Computed values

β-gallia (C2/m, #12), pair made of Li replacing Ga and Fe replacing Ga, charge -1, spin 2, on the Ga site with 4 O at a mean 1.84 Å and the Ga site with 6 O at a mean 2.00 Å, about C1 symmetry, nucleus: Li with 4 O at 1.83 to 2.09 Å, part of the defect, 3.4 Å from the atom with the most spin | PBEsol on HSE06 geometries | isotropic hyperfine constant a(⁷Li) 0.39 MHz | axial component b of the ⁷Li hyperfine tensor (A∥ = A_iso + 2b) 0.90 MHz | ⁷Li quadrupolar coupling constant CQ -0.14 MHz | net unpaired spin inside the atomic Voronoi polyhedron 0.006 electrons
wurtzite ZnO (P63mc), Li on Zn's site next to Na on Zn's site, charge -1, spin 1/2, about C1 symmetry, nucleus: Li with 4 O at 1.92 to 2.04 Å, part of the defect, 2.04 Å from the atom with the most spin | PBEsol on HSE06 geometries | isotropic hyperfine constant a(⁷Li) -1.86 MHz | axial component b of the ⁷Li hyperfine tensor (A∥ = A_iso + 2b) 1.12 MHz | ⁷Li quadrupolar coupling constant CQ -0.11 MHz | net unpaired spin inside the atomic Voronoi polyhedron -0.001 electrons
gallium mononitride (GaN), pair made of H in an interstitial position and Li replacing Ga, charge +1, spin 1, about Cs symmetry, nucleus: Li with 4 N at 1.91 to 2.25 Å, 1 H at 2.01 Å and 3 Ga at 2.55 to 2.59 Å, part of the defect, 2.05 Å from the atom with the most spin | hybrid DFT (HSE06) | isotropic hyperfine constant a(⁷Li) 8.87 MHz | axial component b of the ⁷Li hyperfine tensor (A∥ = A_iso + 2b) 2.26 MHz | ⁷Li quadrupolar coupling constant CQ 0.27 MHz | EFG asymmetry parameter η 0.65 | net unpaired spin inside the atomic Voronoi polyhedron 0.074 electrons | s-orbital spin population in the atom's PAW sphere 0.002 electrons